Computed values

RPBE//r²SCAN+rVV10 run on hydroxylated α-Al₂O₃(0001) surface (15.3 bridging OH nm⁻²), reaction O-H* + Cu(hfac)2 → O-Cu(hfac)* + Hhfac (first ligand exchange), 1.37 nm² surface cell (remark: r2SCAN+rVV10 missed its lab check on barriers) finished: overall reaction barrier, maximum energy rise from any state to a subsequent state, including product desorption = 1.94 eV
rev-vdW-DF2//r²SCAN+rVV10 run on H-terminated Ge(100)-(2×1) with one H per dimer atom, reaction Ge-H* + Hf(NEtMe)4 → Ge-NEtMe* + HfH(NEtMe)3 (ligand's swap with surface hydrogen), 1.28 nm² surface cell (remark: not checked against measurements) finished: overall reaction barrier, maximum energy rise from any state to a subsequent state, including product desorption = 1.52 eV
RPBE on rescaled rev-vdW-DF2 geometries run on outward migration of oxygen at the Co/Si-terminated (110) surface of CoSi₂, surface coverage of 4.9 O atoms per nm², 4 per supercell, most weakly adsorbed atom going from its most favorable site no deeper than 2.15 Å to its most favorable surface site, the rest left on the surface (remark: not checked against measurements; a whole plane shifted sideways, so it may depend on the slab's size) finished: ZPE-uncorrected overall barrier = 0.56 eV
BEEF-vdW on rescaled rev-vdW-DF2 geometries run on H diffusion toward the surface at the Si-terminated (021) face of C49-phase TiSi₂, axes a < c < b, the most weakly bound atom of an adsorbed layer of 9.8 H atoms/nm² (8 per cell), with the others left on the surface, from its most stable site 2.37 to 4.73 Å deep to that up to 2.37 Å deep (remark: not checked against measurements; the real surface would probably be partly covered by its own adatoms; metastable, as a structure with another adatom moved lies lower; a lower minimum on the inner side makes the barrier from there higher; the saddle leads to a state with another adatom moved) finished: ZPE-uncorrected overall barrier = 0.00 eV
ωB97M-V//r²SCAN+rVV10 run on (110)-oriented MgF₂ surface, ligand transfer F* + BCl3 → Cl* + BFCl2, which hands Cl to a top Mg atom (originally bonded to 5 F; already with 1 Cl in place of as many F), 1.58 nm² surface cell (remark: r2SCAN+rVV10 missed its lab check on barriers; a lower path may exist; the product has a lower form) finished: overall activation energy with desorption included, taken as the largest climb from any state to a later one = 1.48 eV
r²SCAN+rVV10 run on H-terminated Si(100)-(2×1) with one H per dimer atom, reaction Si-H* + Ta(NtBu)(NEt2)3 → Si-Ta(NtBu)(NEt2)2* + HNEt2 (ligand exchange on a hydrogen-ended surface), 1.18 nm² supercell (remark: not checked against measurements) finished: effective barrier with desorption included (largest climb from any state to a later one along the reaction path) = 0.92 eV
r²SCAN+rVV10 on rescaled rev-vdW-DF2 geometries run on inward diffusion of N at the Al-terminated Al3Ti(110) surface, 1.4 N atoms/nm², from its most stable site on the surface to that up to 2.15 Å deep (remark: not checked against measurements) finished: ZPE-uncorrected overall barrier = 1.10 eV
r²SCAN+rVV10 on rescaled rev-vdW-DF2 geometries run on outward migration of nitrogen at the Si/Ti-terminated (210) surface of TiSi, axes b < c < a, the most weakly bound atom of an adsorbed layer of 5.1 N atoms/nm² (5 per cell), with the others left on the surface, from its most stable site up to 2.15 Å deep to that on the surface (remark: not checked against measurements) finished: ZPE-uncorrected overall barrier = 0.86 eV
RPBE//r²SCAN+rVV10 run on bare anatase TiO2(101), etch step *OH + *OH → *O + H2O(g) (H2O forming from OH and a neighbouring OH; once the site has reacted with 2 HBr), 1.16 nm² cell (remark: not checked against measurements; a higher saddle may lie on the way; includes a rearrangement after desorption; the initial surface may have a lower form) finished: effective barrier (largest energy rise from an earlier to a later state along the pathway, including desorption) = 0.85 eV
rev-vdW-DF2//r²SCAN+rVV10 run on bare β-Ga₂O₃(010) slab, etch step *Ga + *OH + HCl(g) → *Ga-Cl + H2O(g) (HCl turning OH into H2O; once the site has reacted with 1 HCl), 1.37 nm² surface cell (remark: not checked against measurements; a barrierless path may exist; a higher saddle may lie on the way; includes a rearrangement after desorption; the surface is metastable, as it has a lower form) finished: effective barrier (largest energy rise from an earlier to a later state along the pathway, including desorption) = 1.24 eV
BEEF-vdW on rescaled rev-vdW-DF2 geometries run on inward diffusion of oxygen at the Si-terminated (10-11) face of hexagonal MoSi₂, most weakly bound O adatom at a coverage of 5.6 atoms/nm² (4 per cell), the rest remaining adsorbed, from its most stable surface site to its most stable subsurface site within 2.15 Å of the surface (remark: not checked against measurements; the saddle leads to a state with a displaced host atom) finished: ZPE-uncorrected overall barrier = 2.11 eV
HSE06-D3(BJ)//r²SCAN+rVV10 with a ωB97M-V cluster correction run on Ge(001) surface with a 2×1 surface unit cell and Cl termination, reaction SiH3(g) + Cl* → SiH3Cl(g) (abstraction by a radical) at a surface Sn atom next to Ge, 2.56 nm² surface cell (remark: r2SCAN+rVV10 missed its lab check on barriers; no saddle was found) finished: overall reaction barrier, maximum energy rise from any state to a subsequent state, including product desorption = 0.33 eV
RPBE on rescaled rev-vdW-DF2 geometries run on out-diffusion of oxygen at the stepped (211) surface of rhodium, surface coverage of 5.6 O atoms per nm², 4 per supercell, most weakly adsorbed atom going from its most favorable site no deeper than 2.15 Å to its most favorable surface site, the rest left on the surface (remark: not checked against measurements) finished: ZPE-uncorrected overall barrier = 0.41 eV
HSE06-D3(BJ)//r²SCAN+rVV10 run on hydroxylated (101) face of α-cristobalite (SiO₂) bearing 4.9 Q³ silanols per nm², etch step (*CH2)(*O)2SiF + HF(g) + NH3(g) → (*CH2)(*O)SiF2 + *OH + NH3(g) (HF breaking the Si-O back bond, with NH3 as the proton's relay; CH2 in place of one of the site's O neighbours), 1.63 nm² surface cell (remark: r2SCAN+rVV10 missed its lab check on barriers; a better way to the gas may need less; a higher saddle may lie on the way; a proton is already shared or passed in the adsorbed state) finished: effective barrier (largest energy rise from an earlier to a later state along the pathway, including desorption) = 2.04 eV
rev-vdW-DF2 run on C diffusing outward at the Co(0001) surface in the ferromagnetic state, 2.1 C atoms/nm², from the most stable subsurface site within 2.15 Å of the surface to the most stable surface site (remark: this method missed its lab check) finished: ZPE-uncorrected overall barrier = 1.10 eV, barrier zero-point correction ΔZPE = -0.02 eV, ν0(300 °C) = 8.1e+12 s⁻¹
r²SCAN+rVV10 on rescaled rev-vdW-DF2 geometries run on sulfur diffusion from below toward the Pd(111) surface, 1.7 S/nm², most stable site at 2.15–4.3 Å depth → most stable site at depth ≤ 2.15 Å (remark: not checked against measurements; the saddle leads to a state with a displaced host atom) finished: ZPE-uncorrected overall barrier = 0.78 eV
BEEF-vdW on rescaled rev-vdW-DF2 geometries run on outward diffusion of O at the TiN(100) surface, 1.4 O/nm², most stable site at 2.15–4.3 Å depth → most stable site at depth ≤ 2.15 Å (remark: not checked against measurements) finished: ZPE-uncorrected overall barrier = 1.88 eV
r²SCAN+rVV10 on rescaled rev-vdW-DF2 geometries run on outward diffusion of O at the Ni/Si-terminated NiSi(010) surface, axes b < a < c, 1.7 O atoms/nm², from its most stable site 2.15 to 4.3 Å deep to that up to 2.15 Å deep (remark: not checked against measurements; metastable, as a structure with a displaced host atom lies lower; the saddle leads to a state with a displaced host atom) finished: ZPE-uncorrected overall barrier = 0.24 eV
r²SCAN+rVV10 run on hydroxylated hexagonal La2O3(0001), with 10.0 OH per nm², etch step *La + *OH + HCl(g) → *La-Cl + H2O(g) (HCl turning OH into H2O), 1.20 nm² surface cell (remark: not checked against measurements; a higher saddle may lie on the way; includes a rearrangement after desorption; no saddle was found; the surface has many forms, and lower ones may exist; the surface is metastable, as it has a lower form) finished: effective barrier (largest energy rise from an earlier to a later state along the pathway, including desorption) = 0.38 eV
r²SCAN+rVV10 run on Ni(111) with 1.2×10¹⁴ cm⁻² I adsorbed on the terrace, etch step *Ni + *I → NiI(g) (the Ni is an adatom, and takes I from the terrace), 0.83 nm² surface cell (remark: not checked against measurements; the open-shell product is less sure) finished: overall activation energy with desorption included, taken as the largest climb from any state to a later one = 3.85 eV
r²SCAN+rVV10 run on a-InGaZnO₄ with 6.9 OH/nm², reaction O-H* + O-SiMe2(NMe2)* → (O)2SiMe2* + HNMe2 (later ligand exchange; following O-H* + SiMe2(NMe2)2 → O-SiMe2(NMe2)* + HNMe2; the grafted Si is bonded to one O of the surface), 1.16 nm² surface cell (remark: this method missed its lab check on barriers; a higher saddle may lie on the way; may be largely strain; one patch of a glass that a learned potential made; other bonds change too; the path ends above the lowest product, and the step's own rise may be far lower; the saddle covers only part of the step) finished: overall reaction barrier, maximum energy rise from any state to a subsequent state, including product desorption = 1.19 eV
RPBE//r²SCAN+rVV10 run on F-covered monoclinic HfO₂(-111), 18.3 F atoms/nm², ligand transfer F* + Al(CH3)3 → CH3* + AlF(CH3)2, which hands CH3 to a top Hf atom (originally bonded to 5 F and 3 O; already with 1 CH3 in place of as many F), 1.31 nm² surface cell (remark: r2SCAN+rVV10 missed its lab check on barriers; a higher saddle may lie on the way; a surface atom is also pulled from its site; the product has a lower form; the starting surface has a lower form; the surface is metastable, as it has a lower form) finished: overall activation energy with desorption included, taken as the largest climb from any state to a later one = 0.84 eV
r²SCAN+rVV10 on rescaled rev-vdW-DF2 geometries run on inward diffusion of N at the stepped Ru(10-15) surface, the most weakly bound atom of an adsorbed layer of 9.9 N atoms/nm² (10 per cell), with the others left on the surface, from its most stable site on the surface to that up to 2.15 Å deep (remark: not checked against measurements; metastable, as a structure with two adatoms bonded lies lower; the saddle leads to a state with another adatom moved) finished: ZPE-uncorrected overall barrier = 1.57 eV
rev-vdW-DF2//r²SCAN+rVV10 run on (001) surface of monoclinic ZrO₂, hydroxylated with 7.5 bridging OH per nm², reaction O-Zr(C5H5)(NMe2)2* + H2O → O-Zr(C5H5)(NMe2)(OH)* + HNMe2 (co-reactant's ligand exchange; following O-H* + ZrCp(NMe2)3 → O-Zr(C5H5)(NMe2)2* + HNMe2; the grafted Zr is bonded to two O and one OH of the surface), 1.07 nm² supercell (remark: r2SCAN+rVV10 missed its lab check on barriers; a higher saddle may lie on the way; the barrier may be largely the molecule's release from another site; the path ends above the lowest product, and the step's own rise may be far lower) finished: effective barrier with desorption included (largest climb from any state to a later one along the reaction path) = 0.82 eV
r²SCAN+rVV10 on rescaled rev-vdW-DF2 geometries run on bulkward diffusion of F at δ-Ni₂Si(100) (Ni termination), axes b < a < c, the most weakly bound atom of an adsorbed layer of 9.6 F atoms/nm² (5 per cell), with the others left on the surface, from its most stable site on the surface to that up to 2.15 Å deep (remark: not checked against measurements; the layer reconstructs the surface, and other reconstructions may be lower; metastable, as a structure with another adatom moved lies lower; the saddle leads to a state with another adatom moved) finished: ZPE-uncorrected overall barrier = 2.90 eV
rev-vdW-DF2//r²SCAN+rVV10 run on W(110) with 0.9×10¹⁴ cm⁻² F adsorbed on the terrace, etch step *WOF + *F → WOF2(g) (the W is an adatom, and takes F from the terrace), 1.13 nm² surface cell (remark: not checked against measurements; a higher saddle may lie on the way; a structure isn't fully relaxed; its electronic state is in doubt; the open-shell product is less sure) finished: overall activation energy with desorption included, taken as the largest climb from any state to a later one = 4.93 eV
rev-vdW-DF2 run on F migration toward the Sc-terminated (010) face of ScSi from below, axes c < a < b, weakest-bound atom of a 10.3 F atoms/nm² adlayer (6 per cell), others kept on the surface, from its most stable site 2.15–4.3 Å deep to its most stable site within 2.15 Å below the surface (remark: not checked against measurements; a whole plane shifted sideways, so it may depend on the slab's size; the saddle leads to a state with a displaced host atom; the saddle leads to a state with another adatom moved) finished: ZPE-uncorrected overall barrier = 1.26 eV, barrier zero-point correction ΔZPE = -0.02 eV, ν0(300 °C) = 6.4e+12 s⁻¹
r²SCAN+rVV10 run on hydroxylated wurtzite ZnO(0001), with 5.6 bridging OH per nm², etch step *Zn + *OH + HI(g) → *Zn-I + H2O(g) (HI turning OH into H2O), 1.08 nm² cell (remark: not checked against measurements; a better way to the gas may need less; no saddle was found; the polar slab has an unscreened field) finished: effective barrier (largest energy rise from an earlier to a later state along the pathway, including desorption) = 1.16 eV
HSE06-D3(BJ)//r²SCAN+rVV10 run on α-AlF₃(01-12) at its fivefold-coordinated site, ligand transfer F* + SiCl3(CH3) → Cl* + SiFCl2(CH3), which hands Cl to a top Al atom (originally bonded to 5 F), 1.92 nm² surface cell (remark: r2SCAN+rVV10 missed its lab check on barriers; a more strongly bound state lies off this path; the ligand ends on another atom) finished: overall activation energy with desorption included, taken as the largest climb from any state to a later one = 0.64 eV
rev-vdW-DF2//r²SCAN+rVV10 run on hydroxylated rutile-phase SnO₂(110) bearing 4.7 terminal and 4.7 bridging OH groups per nm², reaction O-H* + Sn(OtBu)4 → O-Sn(OtBu)3* + tBuOH (first ligand exchange), 1.29 nm² surface cell (remark: r2SCAN+rVV10 missed its lab check on barriers; no saddle was found; sensitive to the slab's thickness; the path ends above the lowest product, and the step's own rise may be far lower) finished: overall reaction barrier, maximum energy rise from any state to a subsequent state, including product desorption = 0.54 eV
RPBE on rescaled rev-vdW-DF2 geometries run on outward migration of fluorine at the Si/Ti-terminated (0001) surface of Ti₅Si₃, weakest-bound F_ads of 2 per cell (4.2 atoms nm⁻²), starting 2.15–4.3 Å below the surface and ending in the first 2.15 Å below it, both at minimum-energy sites, coadsorbates staying on the surface (remark: not checked against measurements) finished: ZPE-uncorrected overall barrier = 2.02 eV
r²SCAN+rVV10 on rescaled rev-vdW-DF2 geometries run on inward diffusion of N at the Ti(0001) surface, 1.9 N atoms/nm², from its most stable site up to 2.15 Å deep to that 2.15 to 4.3 Å deep (remark: the same calculation in rev-vdW-DF2 missed its lab check; magnetic, but relaxed without spin) finished: ZPE-uncorrected overall barrier = 1.82 eV